First-principles data

## CaH2P2O7 in C2/c
DFT (r2SCAN) results
K/G: 1.84
compressional wave velocity: 5.91 km/s
S-wave velocity V_S: 3.32 km/s
mean sound speed: 3.69 km/s
Debye temperature (Θ_D): 481 K
minimum lattice thermal conductivity: 1.3 W/m-K

## flinkite (Mn₃(AsO₄)(OH)₄)
r2SCAN+U results
distance to the convex hull: 0.0 meV per atom
mass density: 3.69 g/cc
experimental value: density = 3.87 g/cm³ (flinkite, single crystal, measured specific gravity)

## C₁₈H₁₂N₆O₄Zn in C2, monoclinic
r2SCAN+rVV10 results
in-plane electron mass: 8.5 m_e
electron DOS effective mass: 7.9 m_e
effective conduction band density of states (300 K): 5.6e+20 cm^-3
energy difference between the first and second conduction bands: 0.03 eV
m_h: 8.5 m_e
m_h* (∥ layers): 12 m_e

## Rb4U3PuSe8 in R-3m
r2SCAN+rVV10 results
heat of formation: -1.7 eV atom⁻¹

## Ca3Ce2ThP6 in C2/m
r2SCAN+SOC results
spin splitting ΔE_VB: 0.00 meV
valence-band spin-splitting constant: 0.00 eV Å
conduction-band spin splitting Δ_c: 0.00 meV
spin-splitting parameter α of the conduction band: 0.00 eV Å

## YMgTiS₄ (yttrium magnesium titanium sulfide) in Imma, orthorhombic
DFT (r2SCAN) results
calculated minimum vertical gap between the valence and conduction bands: 0.59 eV

## TaBSe in R-3m, rhombohedral
r2SCAN+rVV10 results
bulk modulus: 79 GPa

## Zr₂Ni₄AlSb (zirconium nickel aluminum antimonide) in P-3m1, trigonal
DFT (r2SCAN) results
shortest Ni–Al bond length: 2.48 Å
shortest Ni–Sb bond length: 2.53 Å
shortest Zr–Ni bond length: 2.63 Å

## Co-Ir compound Co₃Ir₂ in C2/m, monoclinic
DFT (r2SCAN) results
modulus of rigidity: 103 GPa
Young's modulus: 266 GPa
transverse contraction ratio: 0.29
mass density: 14.9 g/cc
bulk modulus under hydrostatic loading: 213 GPa
universal anisotropy: 1.1

## GeAs₂Se₄ in R-3m, rhombohedral
hybrid DFT (HSE06) results
calculated band gap: 0.8 eV

## NH₄CdPO₄·H₂O in Pnma, orthorhombic
r2SCAN+rVV10 results
heat of formation: -1.3 eV atom⁻¹

## Ca₂LaInO (calcium lanthanum indium oxide) in P4/mmm, tetragonal
DFT (r2SCAN) results
400–700 nm absorption cross section per volume of a sphere in water in the small-particle limit: 20 μm²/μm³
700–1350 nm absorption cross section per volume of a sphere in water in the small-particle limit: 5.5 μm²/μm³